First-principles data

HSE06 hybrid DFT gives neutral C in an interstitial position in Mg5Y (space group R32) (24-atom cell, Mg-rich growth conditions) (remark: doubtful: it includes the strain energy of another functional's geometry) an E_f of 0.68 eV.
HSE06 hybrid DFT gives Au substituting for Si in Y5Si3 (space group P63/mcm) (1 in 12) (remark: doubtful: it includes the strain energy of another functional's geometry) an energy of substitution of 0.78 eV.